We ran rev-vdW-DF2 on adsorbed AlCl₃ on a NiAl(110) surface terminated by aluminum and nickel and already carrying 2.4 acetylacetonate ligands per square nanometer (1.64 nm² cell, acac: acetylacetonate) and found that its shortest adsorbate-to-substrate Al–Ni bond distance is 2.37 angstrom, its minimum Al-Al bond length between adsorbate and surface is 3.05 angstrom, its shortest adsorbate-to-substrate Cl–Al bond distance is 2.43 angstrom and its longest intra-adsorbate Al-Cl bond length is 2.35 angstrom. We ran r²SCAN molecular dynamics on one impact of a neutral 5 eV H atom on Si(100)-2×1 fully covered by H-Si-Si-H dimers (incident along the normal, on a line that passes 1.92 Å from Si 1.2 Å below the top and 0.14 Å from Si 2.5 Å below the top, slab at 0 K, at the moment of the greatest force on the projectile) (remark: one trajectory, not a mean) and found that its force acting on the projectile is 25.9 eV/Å, its distance between the projectile and the nearest Si atom is 1.01 angstrom, its depth of the incident particle beneath the highest host atom (negative when above) is 1.47 angstrom and its projectile KE is 0.19 eV. We ran harmonic transition-state theory on optB88-vdW//rev-vdW-DF2 on the reaction HfCp(NH)* → Hf(Cp)* + NH* on Hf/N-terminated HfN(100) (remark: the same calculation in rev-vdW-DF2 missed its lab check on barriers) and found that its log10 of the rate constant of the forward reaction in s⁻¹ at 200 °C is -12.3, its log10 of the rate constant of the forward reaction in s⁻¹ at 300 °C is -7.9, its log10 of the rate constant of the forward reaction in s⁻¹ at 400 °C is -4.8 and its log10(k_rev/s⁻¹) at 300 °C, per site at unit coverages is 9.1. When an O atom (bonded to 2 Ga and 1 Zn; 3.23 Å from the defect) at interstitial H (charge +1; as a hydroxyl; nearest metals Zn at 2.4 Å, Ga at 2.5 Å, Ga at 2.8 Å, Ga at 2.8 Å and Ga at 2.9 Å) in amorphous Ga-Zn oxide (Ga:Zn = 2:1) is calculated with LAK on r²SCAN geometries (remark: such values missed their lab check; a learned potential made the glass; includes a lasting rearrangement of the glass), the C_Q(¹⁷O) is 4.64 MHz. We ran PBE0-D3(BJ) on r²SCAN+rVV10 geometries on the reaction C=C + HBr → C(Br)-CH of one molecule with one C=C bond in C₉₆H₅₄ model of a-C:H at 36 at% H (at one 1.35 Å bond picked for a low transition state, with the attacked C bonded to 1 H and 2 C, and the double bond's other C to 1 H and 2 C at angles of 118° and 125° to the bond) (remark: not checked against measurements; the glass is a bond-switching model; the molecule is no longer intact at the start) and found that its energy of the pre-reaction complex relative to the gas-phase molecule and the bare glass is -0.55 eV. We ran DD-r²SCAN + one-dimensional multiphonon theory with HSE06 coupling on the Ru_Zn defect in wurtzite ZnO (net spin 5 μB at charge +1 and 4 μB at charge 0) (remark: other routes probably dominate; depends on where the coupling is taken; such values missed their lab check badly, and real capture can be far faster) and found that its direct multiphonon electron capture cross-section at 300 K, charge state +1 is 8.3e-16 cm². When randomly placed Ti atoms on Al sites in IrAl in Pm-3m (11.8 per 100 lattice sites, or 24% of the Al sites) is calculated with PBEsol (remark: a cell changed shape, which a film might not allow), the g(EF), electronic density of states per atom at the Fermi level is 0.27 states/(eV atom). When cyclo[CH(SiH₂)CHCHCHCH](ads) → C5H5(ads) + SiH₂(ads) over Co/Si-terminated CoSi₂ (110) is calculated with rev-vdW-DF2 (remark: this method missed its lab check), the reaction barrier measured from the adsorbed reactant is 0.64 eV. We ran rev-vdW-DF2 on N2 adsorbed on Al/Cu-terminated θ-CuAl2(101) (remark: this method missed its lab check) and found that its surface binding energy of the adsorbate, Eb (negative if bound) is -0.08 eV and its reaction energy of formation from gaseous NH₃ and gaseous H₂ is 1.60 eV. When the reaction Si-O + NH3 → Si-NH2 + H-O of one molecule with one Si-O bond in vitreous CaMgSi₂O₆ (at one 1.62 Å bond picked for a low transition state, with the attacked Si bonded to 4 O, and the leaving O to 1 Si, 2 Mg and 1 Ca at angles of 77°, 96° and 147° to the bond) is calculated with PBE0-D3(BJ) on r²SCAN+rVV10 geometries (remark: not checked against measurements; a learned potential made the glass; other bonds change too; the search is unsure in glasses with a metal), the energy of the pre-reaction complex relative to the gas-phase molecule and the bare glass is -0.51 eV. When Cd on Ga's site next to interstitial Li in wurtzite GaN in P63mc (charge +1, spin 1/2, about Cs symmetry, nucleus: Ga with 4 N at 1.92 to 2.00 Å and 1 Li at 2.41 Å, 5.25 Å from the atom with the most spin, mean of 2 alike) is calculated with PBEsol on HSE06 geometries, the CQ(⁶⁹Ga) is 16.2 MHz and the Voronoi spin population of the atom is 0.002 electrons. We ran HSE06 on C on O's site in rutile SnO2 in P42/mnm (charge +3, spin 1/2, about C1 symmetry, nucleus: O with 1 C at 1.38 Å and 2 Sn at 2.25 to 2.29 Å, 1.38 Å from the atom with the most spin) (remark: this charge is never the stable one; a lower, rearranged state exists) and found that its Fermi contact hyperfine coupling a_iso of ¹⁷O is -4.03 MHz, its anisotropic part b of the ¹⁷O hyperfine interaction (A∥ = a_iso + 2b) is -8.42 MHz, its quadrupolar coupling constant χ of oxygen-17 is -7.78 MHz, its nuclear quadrupole coupling asymmetry η is 0.23, its Voronoi spin population of the atom is 0.048 electrons and its spin-up minus spin-down s occupation in the atom's PAW sphere is 0.001 electrons. When Al replacing Si near the interface of SiO₂ on the polar Al₀.₂₅Ga₀.₇₅N surfaces (1.7 Å into the amorphous SiO2 from interface 1, the metal face, (0001), of Al0.25Ga0.75N against SiO2, at a site bonded to 4 O) is calculated with HSE06 (remark: one site in one model; this method missed its lab check), the vertical charge transition level above the Al₀.₂₅Ga₀.₇₅N VBM (charge 0 → -1) is 2.20 eV, the E_relax after vertical transition (0 → -1) is 1.26 eV, the vertical charge transition level above the Al₀.₂₅Ga₀.₇₅N VBM (charge -1 → 0) is 0.09 eV, the E_relax after vertical transition (-1 → 0) is 0.85 eV and the mass-weighted atomic displacement on charge capture or emission, ΔQ (0/-1) is 4.4 amu^½ Å. When the gas-phase dissociative electron attachment e⁻ + CrO2(OiPr)2 → CrO(OiPr)2⁻ + O is calculated with PBE0-D3(BJ)//ωB97X-D3(BJ) (remark: not checked against measurements; the double hybrid and the other functionals disagree), the 0 K thermochemical threshold energy is 2.54 eV. When the recoil ejection of RuH from the surface of Ru(0001), with a full layer of H in fcc hollows (kick along the outward normal to the group RuH as a whole with ligands that it shared with its neighbours, which has 9 Ru-Ru, 2 Ru-H and 2 H-Ru bonds to the surface and whose Ru lies 1.04 Å below the highest atom, 1.01 nm² cell at 0 K, one trajectory after a recoil of 8.631 eV) is calculated with r²SCAN molecular dynamics, the potential energy change at 140.86 fs is 7.74 eV and the potential energy change at 187.72 fs is 7.83 eV. When Cl diffusion along the Σ11 (113)[1-10] symmetric tilt grain boundary in fcc Ag is calculated with PBEsol (remark: the same calculation in r2SCAN missed its lab check), the diffusion activation energy along [11̄0], including any defect formation is 1.05 eV, the diffusion activation energy along [332̄], including any defect formation is 1.44 eV, the change in diffusion activation energy from bulk to boundary (direction of lowest activation energy) is -0.36 eV and the activation energy of the triple product sδD_gb minus that of bulk diffusion (easiest direction) is -0.59 eV. When the W_C defect in cubic C in Fd3̄m (net spin 2 μB at charge 0 and 1 μB at charge -1) is calculated with DD-r²SCAN (remark: such values missed their lab check), the relaxation energy in charge state 0, from the equilibrium geometry of charge state -1 is 0.03 eV, the SHR in charge state 0, from the geometry of charge state -1 is 0.35, the effective vibrational quantum ħΩ at charge 0 along the generalized coordinate Q between charge states 0 and -1 is 84 meV, the relaxation energy in charge state -1, from the equilibrium geometry of charge state 0 is 0.03 eV, the SHR in charge state -1, from the geometry of charge state 0 is 0.35 and the effective vibrational quantum ħΩ at charge -1 along the generalized coordinate Q between charge states 0 and -1 is 84 meV. When a Ga atom (bonded to 4 O; to 5 O without the defect; 3.66 Å from the defect) at an O vacancy (charge 0; the missing O was bonded to 3 Ga and 1 Zn; nearest metals Ga at 1.4 Å, Ga at 1.8 Å, Zn at 2.6 Å, Ga at 2.8 Å and Ga at 3.5 Å) in a-GaZnO (Ga:Zn = 5:1) is calculated with r²SCAN (remark: not checked against measurements; a learned potential made the glass; includes a lasting rearrangement of the glass; with the core hole its sign may differ), the Ga 1s XPS binding energy shift (initial-state approximation) referenced to the mean of all Ga sites in the defect-free film is -0.17 eV and the initial-state chemical shift of the Ga 1s XPS binding energy from the same atom's defect-free value is -0.28 eV. We ran r²SCAN on the 12 O atoms (those within 4 Å of the defect) at an O vacancy (charge +2; the missing O was bonded to 3 Ga; nearest metals Ga at 1.7 Å, Ga at 2.3 Å, Ga at 2.3 Å, Ga at 3.4 Å and Ga at 3.6 Å) in amorphous InGaZnO_x (In/Ga/Zn molar ratio 1/4/1) (remark: not checked against measurements; a learned potential made the glass; without the cell's charged background, about 0.2 eV higher per unit of positive charge) and found that its mean initial-state chemical shift in O 1s binding energy with respect to the same sites in the defect-free host is 0.26 eV. When the band of the bend of NH bonded to three Al (the highest in wavenumber of 4 such; one mode per cell) at the reacting site after the step N-H* + HfCl4 → N-HfCl3* + HCl on AlN(101̄0) with NH₂ and H coadsorbed one per site on all first-layer Al and N atoms respectively (0.9 nm² cell) is calculated with PBEsol (remark: not checked against measurements; the product may have lower forms; rough, from few k-points), the integrated IR absorption intensity per cell, summed over both in-plane polarisations is 120 km/mol. We ran ωB97M-V/SMD//B3LYP-D4 with no outer waters on aqueous [Co(C3H4N2)2(OH)(H2O)3]⁺ (octahedral, quartet, ligand bound by 2 ring N, protonated at ring N ×2; ligand, in any protonation state: pyrazole) and found that its lowest Wiberg bond order from Co to the ligand's ring N is 0.19, its highest Wiberg bond order from Co to the ligand's ring N is 0.20, its WBI(Co–OH) is 0.31 and its Co–OH2 Wiberg bond index is 0.12. When RhAl thermal ALD (Rh(acac)(CO)₂ → Al(CH₃)₂Cl → H₂) on Al/Rh-terminated RhAl(110) (doses: 10 Pa for 2 s then 100 Pa for 10 s then 100 Pa for 10 s, with 5 s purges, acac: acetylacetonate) is calculated with a mean-field microkinetic model on optB88-vdW//rev-vdW-DF2 (worse than guessing on published processes) (remark: this model missed its lab check; the model has no sink for the precursor's carbon, so any that stays limits growth; saturation is unsure, as dense layers rebuild the surface; self-limited growth, with solid Al2O3 favoured; not yet steady), the net Al loading per cycle at T = 100 °C is 1.9 atoms/nm² and the net Rh loading per cycle at T = 100 °C is 1.9 atoms/nm². We ran r²SCAN+rVV10//rev-vdW-DF2 on Al(N(CH3)2) adsorbed on Al-terminated Ni2Al3(10-11) (remark: the same calculation in rev-vdW-DF2 missed its lab check) and found that its formation energy (reference phases: Al(s), CH₄(g), NH₃(g), H₂(g)) is 0.98 eV. We ran HSE06 on r²SCAN geometries on an O atom (of a hydroxyl; neighbours Zn at 1.94 Å (which has 4 O), In at 2.13 Å (3 O); H at 0.979 Å; 0.98 Å from the defect) at interstitial H (charge -1; as a hydroxyl; nearest metals Zn at 2.6 Å, In at 2.7 Å, Ga at 2.8 Å, Zn at 2.8 Å and In at 2.8 Å) in amorphous InGaZnO_x (In/Ga/Zn molar ratio 5/1/6) (remark: such values missed their lab check; a learned potential made the glass; it may ionize in a larger cell; metals trap two of the electrons, and in HSE06 such forms are almost never as stable as charge +1; the sign means little, as η is near 1) and found that its C_Q(¹⁷O) is 7.03 MHz and its asymmetry parameter of the nuclear quadrupole interaction is 0.89. We ran r²SCAN+rVV10 on one B atom on free-standing monolayer h-BN with a six-atom pore (one ring) whose 6 edge atoms are each terminated by one H (where it lands) and found that its perpendicular distance to the sheet mid-plane is 1.60 angstrom, its atoms-in-molecules (Bader) charge of the boron atom is 0.35 e, its atomic magnetic moment of B, integrated over the PAW sphere is 0.34 Bohr magnetons, its distance d(B–N) from the guest B to the sheet's closest N is 1.55 angstrom, its shortest distance from the guest B to the sheet's B is 1.69 Å and its largest sheet-atom displacement is 0.85 angstrom. When the gas-phase conversion of SiH₃CH₃ to SiH₄ via protonolysis by H₂ with release of CH₄ is calculated with transition-state theory with Eckart tunneling on PBE0-D3(BJ)//ωB97X-D3(BJ) (remark: the same calculation in ωB97M-V missed its lab check on rates), the log10 of the high-pressure-limit rate constant (cm³ molecule⁻¹ s⁻¹) at 100 °C is -50.8, the log10 of the high-pressure-limit rate constant (cm³ molecule⁻¹ s⁻¹) at 200 °C is -42.9, the log10 of the high-pressure-limit rate constant (cm³ molecule⁻¹ s⁻¹) at 300 °C is -37.6 and the log10 of the high-pressure-limit rate constant (cm³ molecule⁻¹ s⁻¹) at 400 °C is -33.7. We ran detailed balance with unit sticking on r²SCAN+rVV10//rev-vdW-DF2 on HCl on the Al/Ru-terminated (110) surface of RuAl (remark: the same calculation in rev-vdW-DF2 missed its lab check on binding energies; the slab's lower magnetic state isn't used) and found that its log10 of the thermal desorption rate constant k_des in s⁻¹ at 200 °C is 9.5, its log10 of the thermal desorption rate constant k_des in s⁻¹ at 300 °C is 10.2 and its log10 of the thermal desorption rate constant k_des in s⁻¹ at 400 °C is 10.8. We ran r²SCAN on an O atom (bonded to 2 In and 2 Ga; 4.00 Å from the defect) at an O vacancy with one H 6.8 Å away (charge +1; as H on metal; the missing O was bonded to 2 In, 1 Ga and 1 Zn; the metals nearest to the vacant site are Zn at 1.9 Å, In at 1.9 Å, Ga at 2.3 Å, In at 2.5 Å and In at 3.4 Å) in amorphous InGaZnO_x (In/Ga/Zn molar ratio 3/2/1) (remark: not checked against measurements; a learned potential made the glass; includes a lasting rearrangement of the glass; without the cell's charged background, about 0.2 eV higher per unit of positive charge; with the core hole its sign may differ) and found that its O 1s XPS binding energy shift (initial-state approximation) referenced to the mean of all O sites in the defect-free film is 0.82 eV and its initial-state chemical shift of the O 1s XPS binding energy from the same atom's defect-free value is 0.31 eV. When a Ta atom (in C12H29N3Ta; bonded to 3 N, and to 2 O of the surface) of the adsorbed product of the step O-H* + Ta(NtBu)(NEt2)3 → O-Ta(NtBu)(NEt2)2* + HNEt2 on a-Ta₂O₅ with OH coverage of 4.7 nm⁻² (coverage 0.79 per nm²) is calculated with PBEsol ΔSCF on r²SCAN+rVV10 geometries (remark: its lab check passed, but had no case like this; one small patch, and a learned potential made the glass; the surface is metastable, as it has a lower form; the product may have lower forms; less sure for a transition metal in a compound), the EB(Ta 4f7/2) − EB(substrate Ta 4f7/2) is -2.57 eV. When the N_O defect in orthorhombic ordered Mg₀.₅Zn₀.₅O in Pmc2₁ (an ordered alloy, on the 2a site with 2 Mg + 2 Zn neighbours at a mean 1.98 Å) is calculated with r²SCAN with HSE06 band edges (remark: such peaks were too low in GaN; this method missed its lab check on levels), the photoluminescence peak energy for radiative recombination of a valence-band hole with the defect in charge state -1 is 1.69 eV. When GaP (F-43m) with a substitutional oxygen concentration of 1.5×10²¹ cm⁻³ (6.25% of the phosphorus sublattice) (periodic array of neutral dopants, at the undoped r2SCAN lattice, no spin-orbit coupling) is calculated with r²SCAN (remark: not checked against measurements), the calculated host bandgap before doping is 1.848 eV. We ran PBEsol ΔSCF on HSE06 geometries on a Zn atom (bonded to 3 O at 1.84 to 2.02 Å; 3.5 Å from the defect's centre; 0.3 Å into the amorphous In3GaZn2O8 from the interface) at an In vacancy with added 2 H (charge -1; 2.0 Å into the amorphous In3GaZn2O8 from the interface) in a stack of a-Al₂O₃-coated a-In₃GaZn₂O₈ (remark: atoms' shifts narrowly missed their lab check; one small model of the interface) and found that its Zn 2p binding energy shift relative to the average inside the defect-free amorphous In₃GaZn₂O₈ is 0.19 eV, its zinc 2p chemical shift excluding final-state screening, referred to the average photoemission line inside the amorphous In₃GaZn₂O₈ film without the defect is -0.07 eV and its screening contribution to the Zn 2p binding-energy shift with respect to the average inside the a-In₃GaZn₂O₈ without the defect is 0.26 eV.